DFT results

crystalline Ni3Rh on amorphous HfO2 with 7 O/nm² between them by r2SCAN with HSE06 band edges (remark: a learned potential made the glass; doubtful) -> hole barrier 2.366 eV
TiAl(101) on LaOCl(001) (matlockite structure) by r2SCAN+rVV10 with HSE06 band edges -> electron barrier 1.38 eV
Ge(001)–Yb3Si5 interface by r2SCAN with HSE06 band edges -> electron barrier 0.25 eV, hole barrier 0.40 eV
F-43m GaN(110) on Ia-3 Dy2O3(110) by r2SCAN+rVV10 with HSE06 band edges (remark: 4f levels left out) -> valence offset (film less substrate) 1.55 eV, conduction offset (film less substrate) -0.93 eV
P21212 Pd7Se4(100)/I4/mcm Ba3SiO5(001) interface by r2SCAN+rVV10 with HSE06 band edges (remark: this method failed a lab check: a barrier's change between two metals on one substrate) -> electron barrier 3.88 eV, hole barrier 1.06 eV
AgMg(110) on Sn-ended Ti2SnC(0001) (211 MAX structure) by r2SCAN+rVV10 -> work of separation 1.90 J/m², work of adhesion (at most twice the metal's surface energy) 1.90 J/m², contact angle 42 degrees, spacing 2.47 Å
F-43m GaAs(100) on a P4/nmm Ba2OTe(001) substrate by r2SCAN+rVV10 -> work of separation 0.51 J/m², shortest distance across 2.68 Å, interface dipole 1.30 eV
a-B0.6Ba0.4O1.3/GaN insulator-semiconductor interface by r2SCAN with hybrid band edges (remark: a learned potential made the glass) -> hole barrier 1.305 eV
CuPd(110) deposited on GeO2(100) (rutile type) by r2SCAN+rVV10 -> spacing 2.11 Å
R-3m LaCuO2(01-12) on a F-43m GaSb(100) substrate by r2SCAN+rVV10 -> work of separation 0.85 J/m², shortest distance across 1.93 Å, interface dipole -1.54 eV
Cmcm CaSO4(100)/I4/mmm Ba2ZnN2(101) heterostructure by r2SCAN+rVV10 with HSE06 band edges -> valence offset (film less substrate) -5.24 eV, conduction offset (film less substrate) 1.79 eV
H-terminated diamond(001)–V3B2 interface by r2SCAN -> interface energy 3.94 J/m²
Pm-3n V3Ge(100) on Fm-3m CdO(100) by r2SCAN+rVV10 with HSE06 band edges (remark: this method failed a lab check: a barrier's change between two metals on one substrate) -> electron barrier -1.58 eV, hole barrier 2.46 eV
Pm-3m LaSn3(100) on a Fm-3m TaN(100) substrate by r2SCAN+rVV10 -> work of separation 1.50 J/m², shortest distance across 2.57 Å, contact potential 0.10 eV
Mo3Rh/a-ZrO2 stack by r2SCAN (remark: a learned potential made the glass; this method failed a lab check: effective work function on HfO₂) -> effective work function 4.197 eV
Cmcm ZrSi2(010) on a R-3c Ga2O3(01-12) substrate by r2SCAN+rVV10 (remark: this method failed a lab check: work of separation) -> work of separation 2.47 J/m²
I4/mcm CuAl2(110) on an I4/mmm CaO2(001) substrate by r2SCAN+rVV10 (remark: this method failed a lab check: work of separation) -> work of separation 7.71 J/m²
P4/nmm BiOF(001) on P4/nmm TmOI(001) by r2SCAN+rVV10 with HSE06 band edges (remark: 4f levels left out) -> valence offset (film less substrate) -0.74 eV
P41212 SiO2(001) on R-3m Bi2Se3(0001) by r2SCAN+rVV10 with HSE06 band edges -> valence offset (film less substrate) -3.18 eV
a-Si0.8B0.2O1.9/4H-SiC insulator-semiconductor interface by r2SCAN with hybrid band edges (remark: a learned potential made the glass) -> hole barrier 3.573 eV
F-43m AlAs(100) on I4mm Pb2ZrTiO6(110) [perovskite (100)] by r2SCAN+rVV10 with HSE06 band edges -> valence offset (film less substrate) 2.19 eV
Ga(010) deposited on C-ended ζ-Fe2N-structured W2C(110) by r2SCAN+rVV10 -> work of separation 2.05 J/m², work of adhesion (at most twice the metal's surface energy) 2.05 J/m², contact angle 57 degrees, spacing 1.87 Å
Cu(001) deposited on HfO2(001) (baddeleyite type) by r2SCAN+rVV10 (remark: this method failed a lab check: a work of adhesion's change between two substrates) -> work of separation 1.23 J/m², work of adhesion (at most twice the metal's surface energy) 1.23 J/m², contact angle 113 degrees
junction between GaAs0.0625P0.875Sb0.0625 and AlAsP (P content 81.25%) grown on GaP(001) by HSE06+SOC -> electron barrier from the first layer into the second -0.561 eV, hole barrier from the first layer into the second 0.743 eV, computed first layer's gap 1.847 eV, computed second layer's gap 2.029 eV
junction between AlGaAs (Al content 93.75%) and Zn0.625Cd0.375S0.5625Se0.4375 grown on GaAs(110) by HSE06+SOC (remark: this method failed a lab check: barrier for electrons) -> electron barrier from the first layer into the second -0.491 eV
Ti in place of Co at the interface of CoSi2(001) on Si(001), sevenfold, 1.69×10¹⁴ per cm² by HSE06 (remark: another sort of site lies lower; a lone dopant may differ; an idealized interface; the same calculation in r2SCAN failed its lab check) -> electron barrier 0.50 eV, hole barrier 0.65 eV
H-terminated diamond(111)–Pt2Si interface by r2SCAN -> interface energy 0.21 J/m²
6H-SiC(0001)–Ta interface by r2SCAN -> interface energy 0.85 J/m²
TaW/a-HfO2 stack by r2SCAN (remark: a learned potential made the glass; this method failed a lab check: effective work function on HfO₂) -> effective work function 3.825 eV
amorphous La0.6Ca0.4O1.3 on Ge by r2SCAN (remark: a learned potential made the glass; this method failed its lab check) -> insulator density 4.748 g/cm³, insulator's optical permittivity 3.702
Im-3m Li(100) on I41/a CaZnF4(001) by r2SCAN+rVV10 (remark: this method failed a lab check: work of separation) -> work of separation 1.47 J/m²
P6/mmm BaAg5(0001)/R-3m SmSI(0001) interface by r2SCAN+rVV10 with HSE06 band edges (remark: this method failed a lab check: a barrier's change between two metals on one substrate; 4f levels left out) -> electron barrier 0.34 eV, hole barrier 2.83 eV